RPBE//rev-vdW-DF2 predicts that the reaction Rh(CH2CHCHCH2)(Cp)* → Rh(CH2CHCHCH2)* + (Cp)* on Rh(111) (remark: an adsorbate's ring lies on the surface, and has nearly left its metal; the saddle has no imaginary mode on a rigid slab; the top lies below the separated reactants or products) has an E$_a$ from the adsorbed reactant of -0.03 eV.

RPBE//rev-vdW-DF2 predicts that the reaction CCCC(CF2)O* → CCCC(CF)O* + F* on Al/Cu-terminated η2-CuAl(001) (axes b < c < a) (remark: the saddle has no imaginary mode on a rigid slab; the saddle is mainly another motion than the bond's breaking) has an E$_a$ from the adsorbed reactant of 0.31 eV.

DD-PBE0 on HSE06 geometries gives Re on Ga's site in wurtzite GaN (P63mc) (charge +1, spin 1/2, about Cs symmetry, nucleus: Ga with 4 N at 1.93 to 1.97 Å, 3.15 Å from the atom with the most spin) (remark: the isotropic part lacks core polarization) an isotropic hyperfine parameter a(⁶⁹Ga) of -7.93 MHz and a ⁶⁹Ga anisotropic hyperfine parameter b (A∥ = a + 2b) of 0.50 MHz.

transition-state theory on RPBE//r²SCAN+rVV10 predicts that the reaction O-Co(C5H5)* + NH3 → O-Co(NH2)* + CpH (co-reactant's ligand exchange; following O-H* + CoCp2 → O-Co(C5H5)* + CpH; the grafted Co is bonded to one O and one OH of the surface) on silanol-terminated SiO$_2$(101) in the α-cristobalite structure, α$_{OH}$ = 4.9 OH/nm² (single silanols only) (1.63 nm² slab cell) (remark: r2SCAN+rVV10 missed its lab check on barriers; a spin crossing wasn't calculated; its electronic state is in doubt; the reference surface isn't in its lowest form) has a base-10 logarithm of the per-site rate (s⁻¹, per free site) of barrier crossing from the gas at 1 Torr and 300 °C of -7.4 and a base-10 logarithm of the per-site rate (s⁻¹, per free site) of barrier crossing from the gas at 1 Torr and 400 °C of -6.2.

RPBE gives diffusion of F along the (11$\bar{2}$4)[1$\bar{1}$00] symmetric tilt GB in hcp Ru (remark: the same calculation in r2SCAN missed its lab check) a ΔE$_{sub}$ of F relative to the most stable F state there of 0.00 eV and an energy difference between interstitial F and the most stable state of F there of 0.14 eV.

r2SCAN meta-GGA gives crystalline GaP (F-43m) containing 6.25 Cd_Ga impurities per hundred Ga sites (1.5×10²¹ cm⁻³) (neutral dopants in a periodic supercell, undoped r2SCAN lattice parameters, without SOC) (remark: not checked against measurements) a doping-induced valence band edge shift (aligned at the host cores) of 0.194 eV, a fraction of spectral weight preserved at the valence band edge of 90 %, a Cd share of the VB edge of 4.9 %, a change in CBM energy due to doping, with the host atom cores as reference of 0.130 eV, an unfolded weight at the conduction band edge E$_c$ of 96 % and a Cd-projected weight of the conduction-band edge of 2.5 %.

harmonic transition-state theory on r²SCAN+rVV10//rev-vdW-DF2 predicts that the reaction Ir(acac)(CO)2* + O* → Ir(CO)2* + CH3C(O)2CHC(CH3)O* on Ir(100) (acac: acetylacetonate) (remark: the same calculation in rev-vdW-DF2 missed its lab check on barriers; only an estimate, as no saddle converged) has a log10 of the forward rate constant in site⁻¹ s⁻¹ at 200 °C and unit coverages of 3.9, a log10 of the forward rate constant in site⁻¹ s⁻¹ at 300 °C and unit coverages of 5.7, a log10 of the forward rate constant in site⁻¹ s⁻¹ at 400 °C and unit coverages of 6.9 and a log10 of the reverse rate constant in s⁻¹ at 300 °C, per site at unit coverages of 4.0.

rev-vdW-DF2 predicts that the SiH$_4$ adsorbate on Mo(321) precovered with acetylacetonate (acac) at an areal density of 1.8 nm⁻² (1.67 nm² cell, acac: acetylacetonate) (remark: this method missed its lab check on clean surfaces; an adsorbed state may be short-lived; it may split as it lands; the layer has a lower arrangement that the search missed) has an E$_{ad}$ (negative = bound) of -1.70 eV.

r²SCAN-D4/SMD//B3LYP-D4 predicts that H$_2$O$_2$-mediated Ti–O bond scission in the TiO$_2$ model cluster Ti(OH)F$_2$-OTi(OH)$_3$ in water without cleavage of the etchant's O–O bond (plus 3 explicit H2O, etchant conc. 1 M, route beginning with attachment of the incoming group to the metal) (remark: this method missed its lab check; the metal has fewer neighbors than in many solids, so may react far more easily than its film; the metal may hold too few waters; ωB97M-V's barriers on metals are below measured ones; forms with a further bridge, which can be much lower, were left out) has a ΔG‡ at 25 °C (maximum rise in G from the reactants or any prior minimum) of 41.6 kJ/mol and a log10 of the per-bond transition state theory rate in s⁻¹ at 25 °C in 1 M etchant of 5.5.

HSE06 hybrid DFT gives a Ca–Zr defect pair ($\mathrm{Ca_{Al}}$–$\mathrm{Zr_{Al}}$) in α-alumina (charge +1, spin 1/2, about C1 symmetry, nucleus: Ca with 6 O at 2.06 to 2.40 Å, part of the defect, 4.08 Å from the atom with the most spin) a quadrupole coupling constant e²qQ/h of ⁴³Ca of -5.86 MHz, an asymmetry parameter of the electric-field-gradient (EFG) tensor of 0.54, a Voronoi spin population of the atom of 0.015 electrons, a s contribution to the site's PAW-sphere spin magnetisation of 0.004 electrons, an integrated p spin density inside the atomic PAW sphere of 0.006 electrons and an atomic d spin population ρ$_d$ (PAW sphere) of 0.009 electrons.

harmonic transition-state theory on optB88-vdW//rev-vdW-DF2 gives the reaction AlCpI* → AlI* + (Cp)* on Al-terminated Ni2Al3(10-11) (remark: the same calculation in rev-vdW-DF2 missed its lab check on barriers; the barrier may be far too high, as the top wasn't joined to the reactant; no saddle, as the path falls straight to the products) a decadic logarithm of the forward rate coefficient in s⁻¹ at 200 °C of 9.7, a decadic logarithm of the forward rate coefficient in s⁻¹ at 300 °C of 10.3, a decadic logarithm of the forward rate coefficient in s⁻¹ at 400 °C of 10.7 and a log10 of the reverse rate constant in s⁻¹ at 300 °C, per site at unit coverages of 5.7.

r²SCAN-D4/SMD//B3LYP-D4 predicts that Si–C bond cleavage by aqueous OH⁻ in the low-k organosilicate cluster model Si(CH$_3$)(OH)$_2$-CH$_3$ (associative pathway, 3 additional explicit waters, etchant concentration 1 mol/L) (remark: this method missed its lab check) has a ΔG of the reactant complex vs. separated reactants (25 °C) of -5.1 kJ/mol, a Gibbs free energy change at 25 °C from the separated reactants to transition state 1 (Si-O bond-forming step) of 62.9 kJ/mol, a ΔG(INT) vs. separated reactants (adduct, 25 °C) of 56.1 kJ/mol, a relative free energy of TS2 at 25 °C (Si-C cleavage and H transfer, separated reactants taken as zero) of 131.8 kJ/mol and a ΔG of the product complex vs. separated reactants (25 °C) of -100.9 kJ/mol.

optB86b-vdW on r²SCAN geometries predicts that Y diffusion via vacancies in rhenium (Re) (P6$_3$/mmc, hexagonal) (substitutional on the Re site, paired with V_Re) (remark: not checked against measurements; may not be converged with the cell's size) has an E$_b$(solute–vacancy), with E$_b$ > 0 for attraction of 1.23 eV.

PBEsol on rescaled r²SCAN geometries predicts that sulfur trapped by the silicon vacancy in tungsten disilicide (WSi$_2$) (I4/mmm, tetragonal) (S coordinated by 5 W and 9 Si, vacancy formation energy included, S from H$_2$S releasing H$_2$, removed Si referenced to elemental Si) (remark: not checked against measurements; vacancy energies converge slowly with the cell's size in this crystal) has an E$_{sol}$ (no ZPE) of 2.01 eV and a solution energy including r2SCAN zero-point energy of 1.93 eV.

LAK on r²SCAN geometries gives an O atom (bonded to 1 In and 2 Ga at 1.85 to 2.25 Å) in amorphous In-Ga-Zn oxide (In:Ga:Zn = 2:3:1) (defect-free, quenched sample 6) (remark: such values missed their lab check; a learned potential made the glass) a ¹⁷O quadrupole coupling constant (C_Q) of 3.80 MHz.

HSE06 hybrid DFT gives a Be–Fe defect pair ($\mathrm{Be_{Ga}}$–$\mathrm{Fe_{Ga}}$) in monoclinic gallium oxide (ground-state configuration in each charge state) (remark: not checked against measurements) a relaxation volume ΔV$_{rel}$ of the -1 charge state, Fermi energy at the valence band edge of -5.5 Å3 and a relaxation volume in charge state -1 with the Fermi level at the conduction band minimum of -12.9 Å3.

r2SCAN meta-GGA predicts that an O atom (bonded to 1 In, 1 Ga and 2 Zn; 3.64 Å from the defect) at interstitial H (charge -1; as a hydroxyl; nearest metals Zn at 2.2 Å, Zn at 2.4 Å, Zn at 2.5 Å, In at 3.0 Å and In at 3.1 Å) in amorphous In-Ga-Zn-O (In:Ga:Zn = 3:2:1) (remark: not checked against measurements; a learned potential made the glass; the structure isn't a minimum in HSE06; it may ionize in a larger cell; metals trap two of the electrons, and in HSE06 such forms are almost never as stable as charge +1; without the cell's charged background, about 0.2 eV higher per unit of positive charge; with the core hole its sign may differ) has an initial-state ΔBE(O 1s) vs. the O mean in the defect-free film of 0.43 eV and an initial-state chemical shift of the O 1s XPS binding energy from the same atom's defect-free value of 0.57 eV.

r2SCAN meta-GGA gives Mo at the coincidence interface of Ir(111) with N-terminated TiN(111) (one solute atom per 1.02 nm², matched at 16:13 surface cells, rotated by 13.9°, TiN strained by 0.8% and 0.8%) (remark: this method missed its lab check; an idealized interface, with no sites tried inside the TiN) an effect of solute on work of separation, per solute atom, Rice-Wang (positive = cohesion-enhancing, negative = embrittling), TiN-side fracture surface carrying the solute of 1.49 eV and a ΔW$_{sep}$/A, solute on the TiN fracture surface of 0.23 J m⁻².

HSE06 hybrid DFT predicts that C on Si's site near the interface of Al2O3 on 4H-SiC(0001) (1.0 Å into the 4H-SiC from interface 1, the Si face, (0001), of 4H-SiC against Al2O3, at a site bonded to 3 C + 1 O) (remark: one site in one model; includes a wider rearrangement of the stack; not converged with the cell's size; an unsure charge correction; this method missed its lab check) has a spacing of the (q/q−1) and (q+1/q) charge transition levels, U_eff = ε(q/q−1) − ε(q+1/q), at q = -1 of -2.13 eV.

DD-r²SCAN gives Ti on the Sn site in rutile tin dioxide (P4$_2$/mnm, tetragonal) (total magnetic moment 1 μB for q = +1 and 0 μB for q = 0) (remark: such barriers missed their lab check, and real ones can be far lower) a classical barrier to electron trapping by the defect in charge state +1, from configuration-coordinate curves of 0.59 eV.

r2SCAN meta-GGA gives an O atom (bonded to 2 Ga and 1 Zn; 2.56 Å from the defect) at interstitial H (charge -1; as H on metal; nearest metals Ga at 1.7 Å, Zn at 1.8 Å, Ga at 2.8 Å, Ga at 3.0 Å and Ga at 3.1 Å) in amorphous In-Ga-Zn oxide (In:Ga:Zn = 1:4:1) (remark: such values missed their lab check; a learned potential made the glass; usually not the lowest form at this charge; the sign means little, as η is near 1) a ¹⁷O quadrupole coupling constant (C_Q) of 5.15 MHz and an EFG tensor asymmetry of 0.91.

G0W0@ωB97X-D3(BJ)//ωB97X-D3(BJ) gives gaseous SiMe2(OEt) (name: ethoxodimethylsilicon) (remark: not checked against measurements) a binding energy of occupied level 13, counted from the highest, with levels of like energy grouped of 14.7 eV, a binding energy of occupied level 14, counted from the highest, with levels of like energy grouped of 16.2 eV, a binding energy of occupied level 15, counted from the highest, with levels of like energy grouped of 17.3 eV, a binding energy of occupied level 16, counted from the highest, with levels of like energy grouped of 20.5 eV, a binding energy of occupied level 17, counted from the highest, with levels of like energy grouped of 22.2 eV and a binding energy of occupied level 18, counted from the highest, with levels of like energy grouped of 22.7 eV.

DFT (PBEsol) predicts that the band of the antisymmetric Hf-Cl stretch of Cl bonded to Hf (2 modes per cell) at the reacting site after the step O-H* + HfCl4 → O-HfCl3* + HCl on β-Si$_3$N$_4$(0001) with surface densities of 6.0 nm⁻² for OH and 6.0 nm⁻² for NH (lateral cell size 1.5 nm²) (remark: not checked against measurements; the product may have lower forms; less sure, as it couples to atoms that were held; rough, from few k-points) has an I$_{IR}$ per cell (in-plane, x + y) of 220 km/mol.

PBEsol ΔSCF on HSE06 geometries gives an O atom (bonded to 2 Si at 1.64 to 1.65 Å with an angle of 144°; 2.0 Å from the defect's centre; 0.1 Å into the Si from the Si/SiO2 interface at the channel's upper face) at a Si dangling bond (backed by two Si and one O) with added F (charge 0; 0.1 Å into the amorphous SiO2 from the Si/SiO2 interface at the channel's upper face) in a stack of La-doped HfO2/SiO2 on Si(001) (remark: atoms' shifts narrowly missed their lab check; one small model of the interface; includes this model's interface dipole) an E$_B$(O 1s) − mean E$_B$(O 1s, interior of defect-free a-SiO$_2$ on the upper channel face) of -0.95 eV, an O 1s initial-state shift relative to the mean line in the amorphous SiO$_2$ atop the channel, without the defect of 0.10 eV and a final-state ΔE$_B$ of O 1s relative to the mean line in amorphous SiO$_2$ on the channel's upper surface without the defect of -1.05 eV.

r2SCAN meta-GGA predicts that an O atom (bonded to 2 Ga and 1 Zn; 3.46 Å from the defect) at interstitial H (charge -1; as a hydroxyl; nearest metals Zn at 2.5 Å, Ga at 2.5 Å, Zn at 2.6 Å, Ga at 2.7 Å and Zn at 2.8 Å) in gallium zinc oxide (amorphous, 1 Ga per 2 Zn) (remark: such values missed their lab check; a learned potential made the glass; it may ionize in a larger cell; metals trap two of the electrons, and in HSE06 such forms are almost never as stable as charge +1) has a ¹⁷O quadrupole coupling constant (C_Q) of 5.69 MHz and an EFG tensor asymmetry of 0.39.

PBEsol on HSE06 geometries gives a Ga–Ta defect pair ($\mathrm{Ga_{Hf}}$–$\mathrm{Ta_{Hf}}$) in HZO (HfZrO$_4$) (Pc, monoclinic) (polar orthorhombic phase, Hf and Zr in alternate (001) planes, charge -1, spin 1/2, about C1 symmetry, nucleus: O with 1 Ta at 2.04 Å, 1 Zr at 2.13 Å and 1 Hf at 2.15 Å, 2.04 Å from the atom with the most spin) an isotropic hyperfine parameter a for ¹⁷O of 4.21 MHz, a ¹⁷O anisotropic HFCC A$_{aniso}$ (A∥ = A$_{iso}$ + 2A_aniso) of -2.78 MHz, an oxygen-17 quadrupole coupling constant (QCC) of 2.17 MHz and a Voronoi spin population of the atom of 0.039 electrons.

r²SCAN with semicore states gives an O atom (bonded to 1 In and 3 Zn at 1.85 to 2.13 Å) in indium zinc oxide (amorphous, 1 In per 5 Zn) (pristine, quenched model 3) (remark: such values missed their lab check; a learned potential made the glass; the sign means little, as η is near 1) a ¹⁷O quadrupole coupling constant (C_Q) of -1.84 MHz.

PBE0-D3(BJ)//ωB97X-D3(BJ) predicts that the gas-phase dissociative electron attachment e⁻ + Ti(NHtBu)(OMe)3 → Ti(OMe)3 + NHtBu⁻ (remark: not checked against measurements) has a thermochemical threshold at 0 K of 2.56 eV.

LC-ωPBE-D3(BJ)/SMD//B3LYP-D4 predicts that HF$_2$⁻-mediated Si–O bond scission in the SiO$_2$ model cluster SiF$_3$-OSiH$_3$ in water (associative pathway, 6 additional explicit waters, etchant concentration 1 mol/L) (remark: this method missed its lab check) has a ΔG‡ at 25 °C (maximum rise in G from the reactants or any prior minimum) of 31.8 kJ/mol and a log10 of the per-bond transition state theory rate in s⁻¹ at 25 °C in 1 M etchant of 7.2.

HISS + one-dimensional multiphonon theory with HSE06 coupling gives Sr on the Al site in wurtzite aluminum nitride (total magnetic moment 1 μB for q = 0 and 0 μB for q = -1) (remark: from an extrapolated curve; depends on where the coupling is taken; such values missed their lab check badly, and real capture can be far faster) a σ$_p$(T = 300 K) for direct multiphonon capture of a hole at a defect of charge -1 of 2.2e-15 cm².

one-shot HSE06 on r²SCAN+rVV10 orbitals and geometries gives a free-standing (110) film of 6 cation layers cut from tetragonal (P42/nmc) HfO2 (indexed on a 3.6 × 3.6 × 5.2 Å cell, with 2 NH3 taken up on each face per 26 Å² cell) (remark: this method missed its lab check; it may have no barrier to the lower form; sensitive to the arrangement of H; only metastable; the k-mesh can miss a band edge) an IP (bulk VBM, average of both sides) of 6.25 eV.

r2SCAN meta-GGA predicts that arsenic impurity on a germanium site at a pure-edge Lomer dislocation in germanium (Ge) (Fd$\bar{3}$m, cubic) (Burgers vector 1/2⟨110⟩, line along ⟨110⟩, glide plane (001), core structure: 5/7 ring, one defect per 16.1 Å of line) (remark: the crystal between the cell's cores is strongly sheared) has a shortest interatomic distance from As in the bulk crystal (charge state +1) of 2.50 Å and a Lowdin charge of As, bulk defect in charge state +1 of 0.08 e.